{"compound": "TaIr6Ga", "space_group": "Fm-3m", "system": "partner: Cu(001), face: (1 0 0)", "method": "a learned potential, on a structure that it relaxed and DFT didn't", "W_ad on Cu(001) (MLIP energies and geometry, not DFT-relaxed) [J/m²]": 4.11}
{"compound": "CoTaSi", "space_group": "Pnma, #62", "system": "partner: Cu(001)", "method": "a learned potential, on a structure that it relaxed and DFT didn't", "W_ad on Cu(001) (MLIP energies and geometry, not DFT-relaxed) [J/m²]": 3.93, "ratio of work of adhesion to work of cohesion for the interface with Cu(001) (relaxed and evaluated with a machine-learning interatomic potential, without DFT relaxation)": 1.03}
{"compound": "Pd8Mg2P", "space_group": "P4/mmm, #123", "system": "partner: Cu(001), face: (0 0 1)", "method": "a learned potential, on a structure that it relaxed and DFT didn't", "W_ad on Cu(001) (MLIP energies and geometry, not DFT-relaxed) [J/m²]": 3.58, "ratio of work of adhesion to work of cohesion for the interface with Cu(001) (relaxed and evaluated with a machine-learning interatomic potential, without DFT relaxation)": 0.94}